Simulation summary

Q: What does r²SCAN, harmonic give for tetragonal ordered Mg0.25Zn0.75S (space group I4/mmm)?
A: The lowest optical phonon at Γ (negative if imaginary) by r2SCAN is 53 cm⁻¹, the highest phonon at Γ without the LO shift by r2SCAN is 314 cm⁻¹, the lowest phonon among the waves that double the cell (negative if imaginary) by r2SCAN is -119 cm⁻¹, the most imaginary phonon (negative, or 0 if there is none) by r2SCAN is -119 cm⁻¹ and the top of the phonon spectrum by r2SCAN is 327 cm⁻¹.

Q: What does r2SCAN give for Ca2Ru2O7 (space group Ima2)?
A: The shear modulus is 88 GPa and the Young's modulus is 223 GPa.